Computed values

According to DFT-PBEsol, ZnSnAsP [Cc] has an electron effective mass of 0.03 m_e.

According to DFT-r2SCAN, the (100) surface of HfZrO4 [P21] (10.2 Å film) has an electron affinity (EA) of 3.5 eV.

According to DFT-PBE, the (110) facet of BaSrO2 [P4/mmm] (slab thickness = 5.4 Å) has an electron affinity (EA) of 1.2 eV.

At the RPBE level, the (100) facet of KCdSb [P4/nmm] (slab thickness = 9.6 Å) shows a surface energy per unit area of 0.3 J m⁻².

At the DFT-PBE level, the (101) facet of NiIn2 [I4/mcm] (slab thickness = 8.4 Å) shows a workfunction of 4.2 eV.

At the DFT (LDA) level, the (11-20) facet of InGaMgO4 [R3m] (slab thickness = 8.5 Å) shows an E_vac − E_VBM of 6.2 eV.

According to DFT (LDA), PdNb2S6 [C2/m] has a computed E_gap of 0.0 eV.

At the vdW-DF-C09 level, the (110) surface of Fe2CoNi [P4/mmm] (5.1 Å film) shows an average DOS within approximately ±0.2 eV of the Fermi level of 1.247 states/eV per atom, a spin polarization near the Fermi level of -40.71 % and a highest spin magnetic moment among all atomic sites of 2.828 μB.

At the DFT-PBE level, the (001) facet of Hf2Cd [I4/mmm] (slab thickness = 6.9 Å) shows a workfunction of 4.1 eV.

At the DFT-PBE level, KNaTeO3 [P3] (remark: doubtful: it includes the strain energy of another functional's geometry) shows a mixing energy relative to K2TeO3 and Na2TeO3 in the P-3 structure of 18.59 meV atom⁻¹.

According to vdW-DF-cx, baddeleyite-type NbNO (remark: doubtful: it includes the strain energy of another functional's geometry) has a ΔE_f of -2.1 eV per atom.

According to DFT-PBEsol, GeSi3 [R3m] ((0001) biaxial strain ε = +1.5% (a {111} plane of the underlying cubic structure)) has a computed largest spacing between adjacent energy levels near the Fermi level of 0.360 eV and a computed energy gap between occupied and unoccupied states of 0.360 eV.

At the Stillinger-Weber (force field) level, Cd3ZnSeS3 [Pmm2] shows a cell volume per atom of 24 Å^3/atom.

At the DFT-PBE level, ZnInAlS4 [R3m] shows a lowest ω_opt(Γ) (< 0 if imaginary) of 56.78 cm⁻¹.

According to DFT-r2SCAN, neutral Ti_Zr in ZrTiSi2 [Pmn2_1] (32-atom supercell, referenced to the pure elements) (remark: doubtful: it includes the strain energy of another functional's geometry) has an E_form of 0.6 eV.

According to DFT (LDA), the (11-20) facet of BiInAsSb [R3m] (slab thickness = 6.2 Å) has a computed E_gap of 0.0 eV.